rock-salt SrTe in #225 by GGA-PBE => ΔEf -1.74 eV/atom
GeHfN2O in Cm by GGA-PBEsol => CBM effective mass 0.49 m0
In2SbBi(010) in #11, 4.8 Å film by GGA-PBEsol => work function 4.21 eV
TlInS2-III(11-20) in #194, 5.7 Å film by GGA-PBEsol => ⟨dNN⟩ 2.602 Å, slab thickness between the outermost nuclei 4.361 Å, minimum interatomic distance 2.409 Å
TiSiN2O(010) in #9, 8.7 Å film by PW91 (remark: doubtful: it includes the strain energy of another functional's geometry) => surface energy γ 1.60 J/m2
Mg4H2O5 in #164 by SevenNet-0+D3(BJ) (machine-learned potential) => volume 8.7 Å3/atom
Sn2GeSiO8 in #12 by HSE03 => theoretical energy band gap 2.65 eV
CoCuSi4 in R-3m, As substituting for Si (10-fold site), under +4.5% of biaxial strain in the (0001) plane ({111} on the underlying cubic axes), 1 in 16 by GGA-PBE (remark: doubtful: it includes the strain energy of another functional's geometry) => substitution energy 0.51 eV
W2S3Te in #31, two-dimensional (2D) nanosheet, 4 layers by PBE+D3(BJ) => cleavage energy 0.71 J/m2
La2YH6F3 in #166 by GGA-PBEsol => volume 15.9 Å3/atom
Sc2O3(0001) in #164, 11.1 Å film by PET-OMat-S+D3(BJ) (machine-learned potential) => surface energy γ 0.83 J/m2
Zn4Se2TeS in #121 by LDA => ΔEf -0.64 eV/atom
Pb2SSe in #31 by GGA-PBE (remark: doubtful: the gap is so narrow that the bands may be inverted) => CBM effective mass 0.13 m0
Ga2AlN3 in #156, point defect Sn_Al (site 2 of 2), 25% Sn by PBE+D3(BJ) (remark: doubtful) => cell spin magnetic moment 0.166 Bohr magnetons, largest local spin magnetic moment μ_spin 0.045 Bohr magnetons
Li4NH(001) in #88, 9.8 Å film by CHGNet 0.3.0 (machine-learned potential) => surface energy γ 0.53 J/m2
TiGeSi in #44, point defect Al_Ge, 20% Al by r²SCAN+rVV10 => electronic density of states near the Fermi level (within about 0.4 eV) 0.507 states/eV per atom
rock-salt RbH(110) in #225, 6.3 Å film by HSE06@PBE => electron affinity (EA) 0.89 eV
NaYO2 in R-3m, (11-20) surface, 5.1 Å film by MACE-MPA-0 (machine-learned potential) => surface energy γ 1.47 J/m2
Ba4Y2ScInSe10 in Cm by r²SCAN => CBM effective mass 0.54 m0
In5N4As in Imm2, (100) surface, 5.5 Å film by GGA-PBE => electron affinity (EA) 4.48 eV
NaYF4 in #166, point defect Sc_Y, 1 in 4 by GGA-PBE => substitution energy 0.89 eV
Li2AlInSe4 in I-4 by GGA-PBE => ΔEf -1.00 eV/atom
GeSi3O8 in #5, point defect Si_i[0], 24-atom cell, from the pure elements by GGA-PBE (remark: doubtful: it includes the strain energy of another functional's geometry) => energy of formation 1.71 eV
Bi3SbS2Te4(010) in #8, 4.2 Å film by PET-OMat-S (machine-learned potential) => surface energy γ 0.17 J/m2
rock-salt NbC in Fm-3m, (001) surface, 8.9 Å film by GGA-PBEsol => work function 3.67 eV; vs measured: NbC (Fm-3m): work function = 3.8 eV
GaAl2Sb3, (11-20)-oriented film, about 9 Å thick ({110} on the underlying cubic axes) by r²SCAN => valence band maximum below the vacuum level 4.99 eV
Cd2Zn3S4Te(11-20) in #160, 4.1 Å film by GGA-PBE => valence band maximum below the vacuum level 5.96 eV
CuBiOTe in #129, point defect V_Bi[0], 32-atom cell by GGA-PBE => electronic density of states near the Fermi level (within about 0.4 eV) 0.259 states/eV per atom
VSSe in #156, two-dimensional (2D) nanosheet, 2 layers by PBE+D3(BJ) => electronic density of states near the Fermi level (within about 0.2 eV) 0.762 states/eV per atom
LiPdGa2(110) in #225, 6.6 Å film by GGA-PBE => theoretical energy band gap 0.00 eV
In3Al3As2Sb4 in #156, point defect V_Al[0] (site 2 of 3), 48-atom cell by r²SCAN (remark: doubtful: the moment doesn't fit the electron count, so bands are partly filled on this k-mesh) => theoretical HOMO-LUMO gap 0.000 eV
ZrNb2CN2 in #71 by GGA-PBEsol => lowest optical phonon frequency at Γ (imaginary shown as negative) 79.61 cm^-1